Computed values

We ran PBEsol ΔSCF on r2SCAN+rVV10 geometries on a surface Ag atom (bonded to H and 9 Ag; 0.1 Å above the adsorbate-free surface's top heavy atom; one of 2 alike) beside the adsorbed product of the step N2H4 → NHNH2* + H* (N2H4 dissociates at a bond to H) on bare Ag(111) slab (0.87 nm⁻² coverage) (remark: the product may have lower forms) and found that its Ag 3d5/2 BE (vs. EF, one-point calibration to experiment) is 368.27 eV and its Ag 3d5/2 BE shift from the substrate signal is -0.04 eV.